First-principles data

According to TASK, an N DB with two Si back bonds and one Ga back bond near the Si$_{3}$N$_{4}$/Al$_{0.25}$Ga$_{0.75}$N interfaces on the polar faces (1.3 Å into the amorphous Si3N4 from interface 1, the metal face, (0001), of Al0.25Ga0.75N against Si3N4) (remark: one site in one model; one charge is only metastable; the glass itself may hold the carrier; the carrier is trapped on other atoms nearby; involves a charge at which the stack's own anions bond to each other; the same calculation in HSE06 missed its lab check) has a thermodynamic charge transition level ε(+1/0) referenced to the Al$_{0.25}$Ga$_{0.75}$N valence band maximum of 0.55 eV.